{"compound": "AgNa₃O₂", "space_group": "Ibam", "system": "H interstitial (Hᵢ)", "method": "DD-RSH-CAM", "(1+/0) defect level above the top of the valence band [eV]": 2.43, "(1+/0) defect level below the bottom of the conduction band [eV]": 1.15, "(0/1−) defect level above the top of the valence band [eV]": 3.02, "(0/1−) defect level below the bottom of the conduction band [eV]": 0.56}
{"compound": "KF·2H2O", "space_group": "Pmc21", "system": "Sr on K's site, in the growth that favours it most", "method": "r²SCAN+rVV10 with HSE06 band edges", "defect formation energy at mid-gap [eV]": 0.50}
{"compound": "NiZnSb", "space_group": "F-43m", "system": "dilute Sn solute", "method": "DFT (r2SCAN)", "remark": "it replaces Sb", "heat of solution ΔH_sol at the solubility limit [eV]": 0.09, "solute relaxation volume [Å³ per solute atom]": -0.1}
{"compound": "ordered BaSe₀.₅S₀.₅", "space_group": "R3̄m", "system": "S-on-Se antisite (S(Se)), in the growth that favours it most", "method": "r²SCAN+rVV10 with HSE06 band edges", "remark": "Its formation energy is below zero at every Fermi level, so either the crystal takes up this defect in bulk, or a competing phase that would limit it isn't listed", "E_form at the VBM (q = +1) [eV]": -0.17, "E_form at the VBM (q = 0) [eV]": -0.16}
{"compound": "AlYTeO₆", "space_group": "P3̄1c", "system": "Cr incorporated on the Te sublattice (Cr(Te))", "method": "hybrid DFT (HSE06)", "remark": "further charges may be stable", "(2−/3−) defect level above the top of the valence band [eV]": 3.86, "(2−/3−) defect level below the bottom of the conduction band [eV]": 1.78, "(3−/4−) defect level above the top of the valence band [eV]": 5.31, "(3−/4−) defect level below the bottom of the conduction band [eV]": 0.33}
{"compound": "wurtzite zinc oxide", "system": "interstitial Sn (Snᵢ) diffusion, q=+2", "method": "hybrid DFT (HSE06)", "remark": "this method missed its lab check", "activation energy for migration in the (0 0 1) plane [eV]": 1.08}
{"compound": "Co₂₁Ga₀.₅Ti₁.₅B₆", "space_group": "Fm3̄m", "system": "random substitutional alloy", "method": "DFT (r2SCAN)", "V/N [Å³ per atom]": 9.7}
{"compound": "InPd₅As", "space_group": "P4/mmm", "system": "neutral Pd-site vacancy (V(Pd)), site 4i at 0 0.5 0.29, Pd-rich", "method": "DFT (r2SCAN)", "formation energy before relaxation [eV]": 1.31, "change in total magnetic moment [μB]": 0.0}